First-principles data

amorphous SiO<sub>2</sub> with 4.1×10¹⁴ OH/cm², reaction O-H* + Mo(cht)(CO)3 → O-Mo(CO)3(cht·H)* (Mo(cht)(CO)3 = tricarbonyl(cycloheptatriene)molybdenum) at a full inhibitor layer of trimethoxy(propyl)silane (bound by Si(nPr)(OMe)3 + H* → SiC5H13O2* + CH4O; 2.8 per nm²), 1.45 nm² cell, gas at 10 Pa / transition-state theory on HSE06-D3(BJ)//r²SCAN+rVV10 (remark: not checked against measurements; from a constrained structure, not a true saddle; one patch of a glass that a learned potential made; the slab has a lower form; with estimated vibrations) / log10 of the surface reaction rate constant relative to the adsorbed state, k in s⁻¹, T = 250 °C: -16.5